First-principles data

| crystal | space group | system | functional | magnetic moment per atom [Bohr magnetons per atom] |
|---|---|---|---|---|
| TaNbMoCr | F-43m | (110) surface, 6.6 Å film | HSE06 | 0.7 |
| RhCo3 | Pm-3m, no. 221 | - | BLYP | 1.3 |
| (110)-oriented FeCo3Ga2 surface | P4/mmm, no. 123 | 8.0 Å slab | PBEsol | 0.8 |
| TiMnFeAl | F-43m, no. 216 | - | MS2 | 0.5 |
| TiCo3 | R-3m, no. 166 | - | PBEsol | 0.7 |
| (11-20)-oriented CoAgAl2 surface | P-3m1, no. 164 | 8.5 Å slab | GAM | 0.3 |
| BaFe2P2O8 | R-3, no. 148 | - | r2SCAN | 0.6 |
| (11-20)-oriented Co2BiO6 surface | P-31m, no. 162 | 9.7 Å slab | HSE06 | 0.2 |